At the r²SCAN level, CHgRu$_3$ (Pm-3m) (uniaxially strained by -3% along [110], zero transverse strain) (remark: doubtful) shows a spin polarization near E$_F$ of -13.29 % and a maximum spin magnetic moment on a single atom of 0.736 μB. According to r²SCAN, Co$_7$Si$_4$ (P-6m2) (FM spin arrangement) has a spin polarization near E$_F$ of -47.40 % and a maximum spin magnetic moment on a single atom of 1.588 μB. According to GGA-PBE, AgBaCuO$_5$Y (P4mm) has a spin polarization near E$_F$ of -8.34 % and a maximum spin magnetic moment on a single atom of 0.162 μB. According to LDA, O$_4$TiV (Cmmm) (ε$_{biax}$ = +2% in the (001) plane) has a spin polarization near E$_F$ of 91.70 % and a maximum spin magnetic moment on a single atom of 0.879 μB. At the GGA-PBEsol level, Ca$_2$O$_6$TiV (P4/mmm) shows a spin polarization near E$_F$ of 38.76 %. According to SCAN, AlO$_3$V (R32) (ε$_{biax}$ = +1.5% in the (0001) plane) has a spin polarization near E$_F$ of 100 % and a maximum spin magnetic moment on a single atom of 1.863 μB. According to GGA-PBE, MgO$_3$Os (R-3) (remark: doubtful) has a spin polarization near E$_F$ of 64.29 %. According to revPBE, MnMoN$_2$ (P6$_3$/mmc) (remark: doubtful) has a spin polarization near E$_F$ of -11.83 %. According to GGA-PBEsol, Cu$_5$NiTi$_4$ (P4/mmm) has a spin polarization near E$_F$ of 9.76 %. According to GGA-PBEsol, spinel dicobalt titanate (Fd-3m) (remark: doubtful: the average over energy may be far from the value at the Fermi level itself, and can even change the other way) has a spin polarization near E$_F$ of -92.02 %. At the GGA-PBE level, CrN$_3$NbTi (P3m1) (ε$_{biax}$ = -1% in the (0001) plane) shows a spin polarization near E$_F$ of -5.74 %, a maximum spin magnetic moment on a single atom of 2.349 μB and an average in-plane normal stress (+ tensile, − compressive) of -4.883 GPa. According to PBE+D3(BJ), S$_3$SeSnV (P3m1) has a spin polarization near E$_F$ of 88.84 % and a maximum spin magnetic moment on a single atom of 1.113 μB. According to LDA, AuLa$_2$Mn$_3$Si$_4$ (P-4m2) (ε$_{biax}$ = +1% in the (001) plane) has a spin polarization near E$_F$ of -18.03 % and an average in-plane normal stress (+ tensile, − compressive) of 1.251 GPa. According to GGA-PBEsol, STe$_2$V$_2$ (P-6m2) (strained +3.6% in shear between [1-100] and [11-20]) has a spin polarization near E$_F$ of -51.68 %, a maximum spin magnetic moment on a single atom of 1.088 μB, an E$_{strained}$ − E$_{unstrained}$ of 1.431 meV/atom and a σ$_{shear}$ of 0.724 GPa. According to vdW-DF, FeLi$_2$O$_3$ (C2/m) (ε$_{biax}$ = -1% in the (001) plane) (remark: doubtful: the average over energy may be far from the value at the Fermi level itself, and can even change the other way) has a spin polarization near E$_F$ of -99.86 %. At the GGA-PBE level, a freestanding sheet of S$_2$Se$_2$TaV shows a spin polarization near E$_F$ of 21.41 % and a maximum spin magnetic moment on a single atom of 1.173 μB.